Calculated properties

Crystal  Symmetry  Theory  Remark  Hole effective mass (harmonic mean over directions) [m_e]
PbHfO3  Amm2  LAK  -  0.612
InAuGeS$_4$  I$\bar{4}$, no. 82  DFT-r2SCAN  doubtful  0.710